Simulation summary

We ran rev-vdW-DF2 on Se-site S (next to 2 Nb and 1 Rh) in NbRhSe2Te2 (Pm) (1 in 8) and found that its density of states within about 0.4 eV of the Fermi level is 0.298 states/eV per atom.

We ran DFT (r2SCAN) on the (110) surface of Y5ScCu4 (P4/mmm) (4.8 Å film) and found that its density of states within about 0.2 eV of the Fermi level is 1.054 states/eV per atom.

When ordered Cd0.4Zn0.6Te0.3S0.1Se0.6 (Pm) is calculated with DFT-PBEsol, the energy of formation is -0.51 eV/atom.

When a sheet of VSiTe (P4/nmm) (1 layer) is calculated with rMS-RPBEl, the work function is 4.36 eV.